First-principles data

formula & space group & system & functional & remark & result \\
\hline
Si(100)-(2×1) surface with every surface dimer terminated by one H per atom & - & etch step (*Si)2(*SiH)SiH + HF(g) + H2O(g) → (*Si)2(*SiH)SiF + H2(g) + H2O(g) (HF replacing H, with H2O as the proton's relay), 1.18 nm² slab cell & ωB97M-V//r2SCAN+rVV10 with a CCSD(T) cluster correction & not checked against measurements & initial-state coadsorption energy E$_{coads}$ for both molecules (negative values indicate binding) -0.65 eV; E$_{rxn}$, isolated reactants to isolated products -0.91 eV; ΔE$_{rxn}$ (separated reactants → adsorbed products, before desorption) -1.33 eV; E$_{des}$,total (both gaseous products) 0.41 eV \\
SiHCl adsorbed on Cu(111) & - & - & optB88-vdW//rev-vdW-DF2 & the same calculation in rev-vdW-DF2 missed its lab check & ΔE$_{form}$ with SiH$_4$, HCl and H$_2$ gases as the energy reference -1.08 eV \\
isolated neutral Li–Se diatomic system & - & lowest-lying state found, unrestricted orbitals & scalar-relativistic r2SCAN & - & twice the total spin projection (2S_z) at 1.4 Å 1; twice the total spin projection (2S_z) at 1.5 Å 1; twice the total spin projection (2S_z) at 1.6 Å 1; twice the total spin projection (2S_z) at 1.8 Å 1; twice the total spin projection (2S_z) at 2 Å 1 \\
neutral aqueous hydrolysis of Ga(OH)$_2$(H$_2$O)–PH$_2$ (a cluster mimicking GaP) at the Ga–P bond & - & 6 extra explicit H2O, pure water, hydrolysis reaction & r2SCAN-D4/SMD//B3LYP-D4 & this method missed its lab check; includes the metal's uptake of water; the metal may hold too few waters & Gibbs free energy of the reactant complex relative to the separated reactants at 25 °C -23.2 kJ mol⁻¹; Gibbs energy of the first transition state relative to the separated reactants (2 H transfers, 25 °C) 28.2 kJ/mol; free-energy change at 25 °C from the separated reactants to the intermediate with the bond unbroken and no new group besides water on the metal 8.2 kJ mol⁻¹; free energy of the product complex with respect to the isolated reactants at 25 °C -25.5 kJ mol⁻¹ \\
a-InGaZnO (In:Ga:Zn = 3:2:1) & - & O atom (bonded to 2 Ga; 2.93 Å from the defect) at an O vacancy holding one H (charge -1; as H on metal; the missing O was bonded to 2 In, 1 Ga and 1 Zn; nearest metals Ga at 2.1 Å, In at 2.1 Å, Zn at 2.4 Å, In at 2.5 Å and In at 3.6 Å) & r2SCAN & not checked against measurements; a learned potential made the glass; metals trap two of the electrons, and in HSE06 such forms are almost never as stable as charge +1; includes a lasting rearrangement of the glass; without the cell's charged background, about 0.2 eV higher per unit of positive charge; with the core hole its sign may differ & initial-state O 1s core-level binding energy shift relative to the O average in the defect-free film -0.25 eV; O 1s BE shift (initial state only, same atom, defective minus pristine) -0.24 eV \\
RuAl (ruthenium monoaluminide) & Pm$\bar{3}$m & Mg substituting for Al at the (110) antiphase boundary, R = 1/2[1$\bar{1}$1], after in-plane sliding away from the ideal structure & PBEsol on r2SCAN geometries & not checked against measurements & segregation energy at the site closest to the fault plane (negative = bound) -0.433 eV \\
Ag at the (11-21)[1-100] symmetric tilt grain boundary in hcp Ru & - & substituting for Ru 0.7 Å from the boundary plane, one solute atom per 0.84 nm² & r2SCAN & this method missed its lab check & segregation energy ΔE$_{seg}$ from a bulk Ru substitutional site (negative if bound) -0.49 eV \\
Rh(CH2CHCHCH2)Cp adsorbed on Rh(211) & - & - & detailed balance with unit sticking on optB88-vdW//rev-vdW-DF2 & the same calculation in rev-vdW-DF2 missed its lab check on binding energies & log10(k$_{des}$/s⁻¹) at 200 °C -23.1; log10(k$_{des}$/s⁻¹) at 300 °C -16.0; log10(k$_{des}$/s⁻¹) at 400 °C -11.1 \\
otherwise H-covered Si(001) with a (2×1) reconstruction & - & reaction PH2* + H* → PH* + H2(g) (elimination from an adsorbed fragment; the group's H leaves with the other site's H) at the two atoms of one dimer (Ge-PH2 and Ge-H), in-plane supercell area 2.36 nm² & RPBE//r2SCAN+rVV10 & not checked against measurements; its electronic state is in doubt; the path's product lies well above the lowest & ΔE$_{rxn}$ (separated products) 1.84 eV; desorption energy of the gas-phase product -0.02 eV \\
gas-phase ligand exchange SiCl4 + Al(N(CH3)2)3 → SiCl3N(CH3)2 + Al(N(CH3)2)2Cl & - & - & transition-state theory with Eckart tunneling on ωB97M-V//ωB97X-D3(BJ) & not checked against measurements & log10 of the ratio of reaction rate to collision rate at 100 °C in the high-pressure limit -6.9; log10 of the ratio of reaction rate to collision rate at 200 °C in the high-pressure limit -6.7; log10 of the ratio of reaction rate to collision rate at 300 °C in the high-pressure limit -6.6; log10 of the ratio of reaction rate to collision rate at 400 °C in the high-pressure limit -6.4 \\
hafnium on the zinc site with added hydrogen near the interface of a-Al$_2$O$_3$ on a-InGaZn$_4$O$_7$ & - & within non-crystalline InGaZn$_4$O$_7$, 2.3 Å from interface no. 1 & HISS & one site in one model; not checked against measurements & binding energy of H relative to a free H atom (positive if bound), charge state +2 before and after binding 1.92 eV; binding energy of H relative to a free H atom (positive if bound), Fermi level at the VBM of amorphous InGaZn$_4$O$_7$ 5.13 eV; energy required to remove the H atom to a free atom, with the Fermi level at midgap of amorphous InGaZn$_4$O$_7$ 3.43 eV; detachment energy of hydrogen as a free atom when the Fermi level lies at the conduction band edge of amorphous InGaZn$_4$O$_7$ 3.03 eV \\
amorphous In-Ga-Zn oxide (In:Ga:Zn = 2:1:3) & - & O atom (neighbours Zn at 1.97 Å (which has 4 O), In at 2.05 Å (4 O), In at 2.06 Å (5 O); 2.92 Å from the defect) at an O vacancy holding one H (charge 0; as H on metal; the missing O was bonded to 2 In and 1 Zn; nearest metals Zn at 1.8 Å, In at 2.1 Å, In at 2.3 Å, In at 3.4 Å and Zn at 3.4 Å) & LAK on r2SCAN geometries & not checked against measurements; a learned potential made the glass; it may ionize in a larger cell; this form is never the stable one in HSE06 & ¹⁷O isotropic hyperfine coupling constant -39.2 MHz; principal ¹⁷O HFCC (smallest in magnitude) -27.1 MHz; ¹⁷O hyperfine principal value (intermediate in magnitude) -27.4 MHz; principal value of A(¹⁷O) with the largest magnitude -63.1 MHz \\